DFT results

rev-vdW-DF2 with HSE06 band edges gives silver incorporated on the hafnium sublattice (AgHf) in ZrHfO4 (P21, no. 4) (ordered structure, atoms exchanged with the bulk elements) (remark: not checked against measurements) a formation energy for EF in the middle of the band gap of 10.14 eV and a favoured charge state with the Fermi energy at the middle of the band gap of -2 e.
rev-vdW-DF2 with HSE06 band edges predicts that germanium incorporated on the arsenic sublattice (GeAs) in Al2SbAs (P-4m2, no. 115) (ordered structure, atoms exchanged with the bulk elements) (remark: not checked against measurements) has a formation energy for EF in the middle of the band gap of 1.34 eV and a favoured charge state with the Fermi energy at the middle of the band gap of -1 e.